{"formula": "Cu8FeCo", "sg": "Cmmm", "xc": "DFT-r2SCAN", "crystal density [g/cm^3]": 9.012, "average nearest-neighbor distance ⟨d_NN⟩ [Å]": 2.507, "cell parameter a [Å]": 3.575, "b-axis length [Å]": 18.27, "unit-cell edge length c [Å]": 3.517, "mean bond length between the Cu site and its 12 nearest neighbours [Å]": 2.530}
{"formula": "Si3GeC4", "sg": "Cm", "case": "Cm-type order, 38% pairs of dissimilar atoms", "xc": "DFT-r2SCAN", "crystal density [g/cm^3]": 3.971, "average nearest-neighbor distance ⟨d_NN⟩ [Å]": 1.892, "cell parameter a [Å]": 21.11, "b-axis length [Å]": 3.115, "unit-cell edge length c [Å]": 5.393, "∠(a, c) of the conventional cell [°]": 104.8}
{"formula": "CsBaI3", "sg": "Cmcm", "xc": "DFT-HSE06", "crystal density [g/cm^3]": 4.013, "average nearest-neighbor distance ⟨d_NN⟩ [Å]": 3.522, "cell parameter a [Å]": 5.076, "b-axis length [Å]": 16.73, "unit-cell edge length c [Å]": 12.69, "mean bond length between the Ba site and its 6 nearest neighbours [Å]": 3.452, "experimental value": "CsBaI3 (phase not stated): density 4.8 g/cm³ (single crystal, Eu-doped)"}
{"formula": "Ca2PI", "sg": "P3m1", "xc": "DFT-PBEsol", "crystal density [g/cm^3]": 3.108, "average nearest-neighbor distance ⟨d_NN⟩ [Å]": 2.898, "cell parameter a [Å]": 4.298, "unit-cell edge length c [Å]": 7.951, "mean bond length between the P site and its 6 nearest neighbours [Å]": 2.842}
{"formula": "Na3TeF", "sg": "Pm-3m", "case": "biaxial ε_∥ = +1.5%, (001) plane", "xc": "DFT-HSE06", "crystal density [g/cm^3]": 3.394, "average nearest-neighbor distance ⟨d_NN⟩ [Å]": 2.549, "smallest first-neighbour distance of sodium [Å]": 2.326, "d_max from Na to its first coordination shell [Å]": 2.381, "(001) out-of-plane strain [%]": -0.806}
{"formula": "Y2NiZnO6", "sg": "C2/m", "xc": "DFT-PBEsol", "crystal density [g/cm^3]": 6.215, "average nearest-neighbor distance ⟨d_NN⟩ [Å]": 1.952, "cell parameter a [Å]": 9.167, "b-axis length [Å]": 5.220, "unit-cell edge length c [Å]": 5.349, "∠(a, c) of the conventional cell [°]": 123.8}
{"formula": "La2PdCuGe2", "sg": "P-6m2", "xc": "DFT-PBEsol", "crystal density [g/cm^3]": 7.506, "average nearest-neighbor distance ⟨d_NN⟩ [Å]": 2.722, "cell parameter a [Å]": 4.284, "unit-cell edge length c [Å]": 8.255, "mean bond length between the Pd site and its 3 nearest neighbours [Å]": 2.473}
{"formula": "FeSi", "sg": "P63/mmc", "case": "started as NiAs type", "xc": "DFT-PBEsol", "crystal density [g/cm^3]": 6.352, "average nearest-neighbor distance ⟨d_NN⟩ [Å]": 2.336, "cell parameter a [Å]": 2.697, "unit-cell edge length c [Å]": 6.966, "smallest separation between any iron atom and another atom [Å]": 2.336, "experimental value": "FeSi (P213): density 6.16 g/cm³ (X-ray)"}